First-principles data

Task: estimate the SevenNet-0 (machine-learned potential) result for LaSr2NbO6 in P4/mmm.
Answer: average volume per atom 16.4 Å³ per atom

Task: estimate the SevenNet-l3i5 (machine-learned potential) result for orthorhombic Cs₂Nb₂I₃Br₃ in Amm2.
Answer: average volume per atom 40.4 Å³ per atom